DFT results

Task: estimate the rev-vdW-DF2 result for the cyclo[C(CH2CH3)CH2CH2CH2CH2] surface species on rhodium (111).
Answer: minimum bond length from adsorbed-species carbon to surface rhodium 2.15 Å and r_max(C–C), adsorbate-internal bonds 1.54 Å

Q: What does rev-vdW-DF2 give for CH3C(CH)CH2 adsorbed on Al/Rh-terminated RhAl(110)?
A: The minimum bond length from adsorbed-species carbon to surface rhodium is 2.11 Å, the minimum bond length from adsorbed-species carbon to surface aluminum is 2.17 Å and the r_max(C–C), adsorbate-internal bonds is 1.51 Å.